With r2SCAN, we obtain for ZnPd<sub>5</sub>Sb (P4/mmm) an ε″ (interband, 3 eV) of 10 and an ε″ (interband, 5 eV) of 4.7. Calculations on Mn<sub>2</sub>HfB<sub>2</sub> (I4/mmm) with r2SCAN yield an ε″ (interband, 3 eV) of 20 and an ε″ (interband, 5 eV) of 7.6.